When a freestanding anatase (I41/amd) TiO2 (100) slab with 8 cation layers (2×1 supercell, on each face 2 × (3 O → 2 N) per 72 Å²) is calculated with r²SCAN+rVV10 (remark: not checked against measurements), the mean N–cation distance for 3-fold cation-coordinated N inside the film is 1.92 Å and the mean Bader charge on N with 3 cation neighbors, film interior is -1.42 e.
We ran r²SCAN+rVV10 on the reaction GeH3SiH3(g) → GeH2SiH3* + H* (dissociative adsorption; GeH2SiH3 goes to the Si adatom and H to the Si rest atom) at an adatom and the nearest rest atom (bare Si and bare Si) on unpassivated Si(111)-2×2 surface with silicon adatoms (1.54 nm² supercell) and found that its interatomic distance of the newly created Ge-Si bond in the reaction product is 2.39 Å and its interatomic distance of the newly created H-Si bond in the reaction product is 1.49 Å.
We ran r2SCAN on zinc on the silicon site near the interface of a-SiO2 on a-InGaZnO4 (4-coordinated site (all O) in amorphous SiO2, 1.0 Å away from interface 1) (remark: one site in one model; not converged with the cell's size; the same calculation in HSE06 missed its lab check) and found that its Hubbard U of the defect level, U_eff, with q = -1 as the middle charge state is 0.32 eV.
We ran RPBE at r²SCAN's lattice on O on C's site next to Sn on C's site in C (space group Fd-3m) (charge +1, Cs symmetry) and found that its average distance between the defect O atom and 2 neighboring C atoms is 1.460 Å.
When substitutional vanadium on the Zr site in m-ZrO2 (net magnetization 0 μB (q = +1), 1 μB (q = 0)) is calculated with HSE06 (remark: the host also self-traps holes; such energies were too low in their lab check), the vertical emission energy for radiative hole capture at charge state 0 is 0.74 eV and the vertical photoionization energy for hole emission from charge state +1 is 3.06 eV.
When the band of the Al-F stretch of F bonded to Al (the higher in wavenumber of 2 such; one mode per cell) on fluorinated α-Al2O3(1-102), with 8.2 terminal F and 8.2 bridging F per nm² (1.2 nm² surface cell) is calculated with PBEsol, the bond length averaged over the stretching bonds is 1.634 Å.
We ran PBEsol on tetragonal TaAl3 (space group I4/mmm) (D0₂₂, strain along the (110) normal only, in-plane cell frozen) and found that its true stress at 1.2% tensile strain is 3.66 GPa, its true stress at 3% tensile strain is 8.41 GPa, its true stress at 6% tensile strain is 14.7 GPa, its true stress at 9% tensile strain is 19.2 GPa, its true stress at 12% tensile strain is 22.3 GPa and its true stress at 15% tensile strain is 24.4 GPa.
We ran PBEsol on rescaled r²SCAN geometries on the C-N pair (interstitial C and interstitial N) in cubic Co (space group Fm-3m) (periodic simulation cell of 108 sites) (remark: not checked against measurements) and found that its E_b of the most stable configuration found (E_b > 0 for attraction) is -0.036 eV.
When F-43m AlAs with [S_As] = 1.4×10²¹ cm⁻³ (6.25% of As sites) (neutral dopants arranged periodically, fixed undoped r2SCAN cell, without spin-orbit interaction) is calculated with r2SCAN (remark: not checked against measurements), the impurity scattering potential for electrons (rms matrix element times cell volume) at q = 1.11 Å⁻¹ and 0.00 eV from the conduction band edge is 35 eV Å³.
When a Zn atom (in C2H5Zn; bonded to C, and to 3 N of the surface) of the adsorbed product of the step N-H* + ZnEt2 → N-ZnEt* + C2H6 on (111) surface of TiN with a full NH overlayer where the next nitrogen layer would lie (adsorbed at an areal density of 1.08/nm²) is calculated with r²SCAN ΔSCF on r²SCAN+rVV10 geometries (remark: its lab check passed, but had no case like this; an idealized termination; its calibration, in a metal, may not carry over; the product may have lower forms; the hole is probably overscreened in this small cell), the E_B(Zn 2p3/2) (E_F = 0, calibrated to one experimental line) is 1021.82 eV.
We ran TASK on r²SCAN geometries on tin-doped GeO2 in the rutile (P42/mnm) structure (Sn on 6.25% of Ge sites, 2.2×10²¹ Sn atoms per cm³) (neutral dopants arranged periodically, fixed undoped r2SCAN cell, without spin-orbit interaction) (remark: the same calculation in HSE06 missed its lab check) and found that its calculated change in E_g with doping (host-like valence edge to host-like conduction edge) is 0.146 eV.
We ran RPBE on r²SCAN geometries on vacancy-mediated Au diffusion in hexagonal Ti3SiC2 (space group P63/mmc) (on the Si sublattice, in a pair with one Si vacancy) (remark: the same calculation in r2SCAN missed its lab check) and found that its activation energy of diffusion at a fixed vacancy concentration is 0.58 eV.